formula  space group  system  functional  remark  result
Ge4SSe3  P-1  -  DFT-LDA  -  harmonic mean of the directional hole effective masses 1.203 mₑ
Cu2AlGaS4 (copper aluminum gallium sulfide)  I-4  -3% equibiaxial strain in (001)  PBE+D3  -  harmonic mean of the directional hole effective masses 0.508 mₑ
Hf2ZrTiO8 (hafnium zirconium titanium oxide)  Pmm2  external pressure of 4.5 GPa  DFT-LDA  doubtful  harmonic mean of the directional hole effective masses 1.600 mₑ
cubic BaO3Ti  -  uniaxial [111] strain of -1%  r2SCAN meta-GGA  -  harmonic mean of the directional hole effective masses 1.135 mₑ; energy relative to the unstrained structure 1.421 meV/atom; applied uniaxial stress (σ > 0 for tension) -3.294 GPa
In2LaO6P  P-3m1  -  DFT (PBEsol)  -  harmonic mean of the directional hole effective masses 2.803 mₑ
CaZnO2 (calcium zinc oxide)  Cmmm  -  revPBE  -  harmonic mean of the directional hole effective masses 3.691 mₑ
Pb8S6SeTe  R-3m  uniaxial [0001] strain of -1.5%  WC  doubtful: the gap is so narrow that the bands may be inverted  harmonic mean of the directional hole effective masses 0.116 mₑ
InGa3O6 (indium gallium oxide)  Cm  uniaxial [100] strain of -3%  vdW-DF2  doubtful  harmonic mean of the directional hole effective masses 3.342 mₑ
Pb2SnTiO6 (lead tin titanium oxide)  P4mm  -  r2SCAN meta-GGA  -  harmonic mean of the directional hole effective masses 0.657 mₑ
CsLi3S2 (cesium lithium sulfide)  P-3m1  -  WC  -  harmonic mean of the directional hole effective masses 2.549 mₑ; modulus of rigidity (Hill average) 4.31 GPa; Young's modulus E in the Hill approximation 11.08 GPa; elastic modulus C11 16.69 GPa; elastic modulus C12 8.17 GPa
KSbO3  R-3  -  DFT (PBEsol)  doubtful  harmonic mean of the directional hole effective masses 3.751 mₑ
orthorhombic tridymite (O2Si)  C2221  -  GLLB-SC  doubtful  harmonic mean of the directional hole effective masses 3.269 mₑ
TiSiC2  P63mc  -  DFT-LDA  doubtful  harmonic mean of the directional hole effective masses 1.550 mₑ
LaYO3  C2/m  -1% biaxial strain in the (001) plane  mBJ  doubtful  harmonic mean of the directional hole effective masses 2.323 mₑ
CdMg4SSe4  Imm2  -  PBEsol+D3  -  harmonic mean of the directional hole effective masses 0.529 mₑ
Ba2ZrSnO6 (barium zirconium tin oxide)  P4/mmm  (001) biaxial strain, ε∥ = +1%, ε⊥ = 0  DFT (PBEsol)  doubtful  harmonic mean of the directional hole effective masses 1.162 mₑ
LaScAl2O6 (lanthanum scandium aluminum oxide)  I-42m  external pressure of 1.5 GPa  SCAN  -  harmonic mean of the directional hole effective masses 1.053 mₑ
HfPtS4 (hafnium platinum sulfide)  P2/m  uniaxial [001] strain of -0.8%  DFT-LDA  -  harmonic mean of the directional hole effective masses 0.532 mₑ
MgCd2ZnS4  Pm  -1.2% biaxial strain in the (001) plane  DFT (PBEsol)  -  harmonic mean of the directional hole effective masses 0.455 mₑ; energy relative to the unstrained structure 1.838 meV/atom; average in-plane normal stress (+ tensile, − compressive) -1.079 GPa
GeHfO8Zr2  Cm  in the unit cell of Zr2TiGeO8  BLYP  doubtful  harmonic mean of the directional hole effective masses 5.309 mₑ
Li3PO4  Pnma  -  DFT-LDA  doubtful  harmonic mean of the directional hole effective masses 3.917 mₑ
ScGaMgO4 (scandium gallium magnesium oxide)  R3m  +1.5% equibiaxial strain in (10-10)  DFT (PBE)  doubtful  harmonic mean of the directional hole effective masses 1.532 mₑ
N2SiZn  R3m  -  DFT (PBEsol)  -  harmonic mean of the directional hole effective masses 0.564 mₑ
InGa2N3 (indium gallium nitride)  Cm  -1% equibiaxial strain in (100)  DFT (PBE)  -  harmonic mean of the directional hole effective masses 0.263 mₑ; energy relative to the unstrained structure 2.349 meV/atom; average in-plane normal stress (+ tensile, − compressive) -2.823 GPa
Cd2SSe  R3m  +1.5% equibiaxial strain in (0001)  r2SCAN meta-GGA  -  harmonic mean of the directional hole effective masses 0.284 mₑ; energy relative to the unstrained structure 3.149 meV/atom; average in-plane normal stress (+ tensile, − compressive) 1.359 GPa
GeN4Sn2  P21/m  -  DFT (PBE)  doubtful  harmonic mean of the directional hole effective masses 5.637 mₑ
KTaO3 (potassium tantalum oxide)  Pm-3m  -1.2% equibiaxial strain in (001)  DFT (PBEsol)  doubtful  harmonic mean of the directional hole effective masses 1.429 mₑ
Al2As5B2Ga  Imm2  -  DFT-LDA  -  harmonic mean of the directional hole effective masses 0.236 mₑ
AlPO4  I-4  -1.5% biaxial strain in the (001) plane  DFT (PBEsol)  doubtful  harmonic mean of the directional hole effective masses 5.065 mₑ
SrBa2F6 (strontium barium fluoride)  P-3m1  shear strain of +3.38% between the [0001] and [11-20] directions  optB88-vdW  doubtful  harmonic mean of the directional hole effective masses 4.870 mₑ
Sb2Se3  -  isolated sheet  DFT (PBEsol)  -  harmonic mean of the directional hole effective masses 0.519 mₑ
BaIn2Te4 (barium indium telluride)  -  isolated sheet, in the unit cell of BaBi2Te4  DFT (PBEsol)  -  harmonic mean of the directional hole effective masses 0.337 mₑ